Calculated properties

tetragonal InTaRh2 (space group #139) / r²SCAN / interband contribution to ε_2 at 3 eV: 19 / interband contribution to ε_2 at 5 eV: 11
orthorhombic Al7Cu5Zr (space group #44) / r²SCAN / σ_abs/V for a small spherical nanoparticle in water at λ = 400–700 nm: 10 μm²/μm³ / σ_abs/V for a small spherical nanoparticle in water at λ = 700–1350 nm: 4.4 μm²/μm³
C2H2N8O3Pb (space group C2/c) / r2SCAN+rVV10 shifted to the HSE06 gap / static refractive index n(0): 1.97 / ε_∞: 3.88 / refractive index at 589 nm: 2.03 / optical birefringence (λ → ∞): 0.423 / birefringence value (Δn) at λ = 589 nm: 0.478 / Abbe no.: 22
CaVO3 (space group P-1) / r2SCAN+U shifted to the HSE06 gap / n(589 nm) at 51° from c: 2.01 / refractive index at 589 nm in a direction 18° from the b axis: 2.14 / refractive index at 589 nm in a direction 27° from the a axis: 2.31
monoclinic VRh2Na3Se6 (space group #12) / r²SCAN / electron effective mass perpendicular to the ab plane: 1.7 m_0 / b-axis electron effective mass: 3.7 m_0 / conduction-band effective mass along a: 3.9 m_0
La2NiPt3In2 (space group P3m1) / r²SCAN / elastic constant C11: 152 GPa / elastic constant C12: 85.9 GPa / elastic constant C13: 49.7 GPa / elastic constant C33: 88.0 GPa / elastic constant C44: 30.7 GPa / elastic constant C14: 4.5 GPa
monoclinic SnRu2La2 (space group #15) / r²SCAN / interband contribution to ε_2 at 0.5 eV: 44 / interband contribution to ε_2 at 0.75 eV: 42 / interband contribution to ε_2 at 1 eV: 32 / interband contribution to ε_2 at 1.25 eV: 32 / interband contribution to ε_2 at 1.5 eV: 34 / interband contribution to ε_2 at 2 eV: 24
Ba2Ir3AgSn4 (space group P-4m2) / r²SCAN / density: 9.90 g/cm^3